trigonal Hf₂ZrC₂N [P3̄m1], Zr_Hf[0] defect, 24-atom cell; DFT-PBEsol; near-Fermi-level density of states (DOS, window half-width ≈ 0.4 eV): 0.170 states/eV per atom
hexagonal V₂GaC [P6₃/mmc], As_Ga defect, 1 in 8; DFT (LDA); near-Fermi-level density of states (DOS, window half-width ≈ 0.4 eV): 0.614 states/eV per atom
MnNiCo6B4 [Amm2]; DFT-PBEsol; near-Fermi-level density of states (DOS, window half-width ≈ 0.4 eV): 0.959 states/eV per atom; degree of spin polarisation around EF: -21.13 %; largest on-site spin moment: 1.882 μ_B; ΔH_mix relative to MnCo₃B₂ (Fmm2) and NiCo₃B₂ (Fmm2): -6.863 meV atom⁻¹
hexagonal HfZrNb₂N₄ [P6̄m2]; HSE12s; near-Fermi-level density of states (DOS, window half-width ≈ 0.4 eV): 0.315 states/eV per atom
trigonal HfTi₂Mn₈Zn [P3m1]; DFT-r2SCAN; near-Fermi-level density of states (DOS, window half-width ≈ 0.4 eV): 1.064 states/eV per atom
TaSn2PtSe8 [P3m1], Ga substituting for Sn (site 2 of 2), 25% Ga; DFT-HSE06; near-Fermi-level density of states (DOS, window half-width ≈ 0.4 eV): 0.266 states/eV per atom
trigonal Zr₃Se₂Te₄ [P3̄m1], Bi_Zr defect (next to 6 Te), 1 in 12; DFT (LDA); near-Fermi-level density of states (DOS, window half-width ≈ 0.4 eV): 0.346 states/eV per atom
tetragonal Ba₈Au₅Ag [I4̄]; DFT-HSE06; near-Fermi-level density of states (DOS, window half-width ≈ 0.4 eV): 0.645 states/eV per atom
tetragonal HfPt₉Zn₂ [P4/mmm], Au_Pt defect (site 3 of 4), 1 in 18; vdW-DF2; near-Fermi-level density of states (DOS, window half-width ≈ 0.4 eV): 0.777 states/eV per atom
HfAg3S4 [P-43m], neutral S vacancy, 32-atom cell; DFT-HSE06; near-Fermi-level density of states (DOS, window half-width ≈ 0.4 eV): 0.444 states/eV per atom
hexagonal Ca₅Pb₃ [P6₃/mcm], Ga_Pb defect, 1 in 12; DFT-PBEsol; near-Fermi-level density of states (DOS, window half-width ≈ 0.4 eV): 0.675 states/eV per atom
tetragonal ZrCuGeAs [P4/nmm], Ni_Cu defect, 1 in 8; DFT-PBEsol; near-Fermi-level density of states (DOS, window half-width ≈ 0.4 eV): 0.212 states/eV per atom
hexagonal Mg₁₄NbBi [P6̄m2], V_Mg[0] defect (next to 1 Bi, 10 Mg and 1 Nb), 48-atom cell; OFR2; near-Fermi-level density of states (DOS, window half-width ≈ 0.4 eV): 0.493 states/eV per atom
monoclinic Pd₅Ag₇Sn₃Sb [Pm], Zn_Ag defect (site 6 of 7), 1 in 14; SOGGA; near-Fermi-level density of states (DOS, window half-width ≈ 0.4 eV): 0.384 states/eV per atom
ScPd2In2 [P-3m1], neutral Sc-on-In antisite, 30-atom cell; mBEEF; near-Fermi-level density of states (DOS, window half-width ≈ 0.4 eV): 0.370 states/eV per atom
tetragonal ZrTiCu₂Si₄ [P4mm], V_Zr[0] defect, 32-atom cell; DFT (LDA); near-Fermi-level density of states (DOS, window half-width ≈ 0.4 eV): 0.417 states/eV per atom
MgY2Rh3 [P-3m1]; vdW-DF2; near-Fermi-level density of states (DOS, window half-width ≈ 0.4 eV): 0.358 states/eV per atom
HfNb2Ir9 [P-3m1]; DFT-PBEsol; near-Fermi-level density of states (DOS, window half-width ≈ 0.4 eV): 0.487 states/eV per atom; Hill shear modulus: 205.8 GPa; VRH Young's modulus: 512.1 GPa; highest phonon frequency at q = 0 for the cell used in the calculation: 223.8 cm⁻¹; ΔH_mix relative to NbIr₃ (Pm3̄m) and HfIr₃ (Pm3̄m): -13.90 meV atom⁻¹; Poisson's ratio νH in the Hill approximation: 0.244
rhombohedral La₈P₃NTe₄ [R3̄m]; DFT-HSE06; near-Fermi-level density of states (DOS, window half-width ≈ 0.4 eV): 0.323 states/eV per atom
rhombohedral Cu₂Cr₃SbS₈ [R3̄m]; DFT-r2SCAN; near-Fermi-level density of states (DOS, window half-width ≈ 0.4 eV): 0.252 states/eV per atom; degree of spin polarisation around EF: 28.64 %; largest on-site spin moment: 2.999 μ_B
orthorhombic SnGe₁₁ [C222], V_Ge[0] defect (site 2 of 5), 24-atom cell; DFT-HSE06; near-Fermi-level density of states (DOS, window half-width ≈ 0.4 eV): 0.153 states/eV per atom
tetragonal BeCuS₂ [P4̄m2]; HISS; near-Fermi-level density of states (DOS, window half-width ≈ 0.4 eV): 0.350 states/eV per atom
Ti4Rh3 [R-3], neutral C interstitial, 28-atom cell; r2SCAN-L; near-Fermi-level density of states (DOS, window half-width ≈ 0.4 eV): 0.989 states/eV per atom
monoclinic SrCu [C2/m]; OFR2; near-Fermi-level density of states (DOS, window half-width ≈ 0.4 eV): 0.609 states/eV per atom
tetragonal BaMn₂PAs [I4mm], Te_As defect, 1 in 5; DFT-r2SCAN (remark: doubtful: the cells may be in different spin or electronic states, so their differences needn't come from the stated change); near-Fermi-level density of states (DOS, window half-width ≈ 0.4 eV): 0.570 states/eV per atom
cubic TaNbMoRh [F4̄3m], Mo_Ta[0] defect, 32-atom cell; DFT-PBEsol; near-Fermi-level density of states (DOS, window half-width ≈ 0.4 eV): 0.862 states/eV per atom
Sc5Ge2Te2 [Cmce]; DFT-HSE06; near-Fermi-level density of states (DOS, window half-width ≈ 0.4 eV): 0.641 states/eV per atom
orthorhombic Co₂PdNi₅ [Pbam]; BEEF-vdW; near-Fermi-level density of states (DOS, window half-width ≈ 0.4 eV): 1.359 states/eV per atom; degree of spin polarisation around EF: -76.53 %; largest on-site spin moment: 1.743 μ_B
orthorhombic Ti₅Pt₃ [Cmmm]; DFT-HSE06; near-Fermi-level density of states (DOS, window half-width ≈ 0.4 eV): 0.761 states/eV per atom
trigonal CoAg₄Cu₃ [P3m1]; DFT (LDA); near-Fermi-level density of states (DOS, window half-width ≈ 0.4 eV): 0.534 states/eV per atom; degree of spin polarisation around EF: -42.98 %; largest on-site spin moment: 1.692 μ_B
monoclinic Fe₅C₂ [C2/c]; DFT-r2SCAN; near-Fermi-level density of states (DOS, window half-width ≈ 0.4 eV): 0.560 states/eV per atom; degree of spin polarisation around EF: -43.07 %; largest on-site spin moment: 2.546 μ_B
tetragonal Ti₅Se₄ [I4/m], Li_Ti defect (12-fold site), 1 in 15; DFT-r2SCAN; near-Fermi-level density of states (DOS, window half-width ≈ 0.4 eV): 0.697 states/eV per atom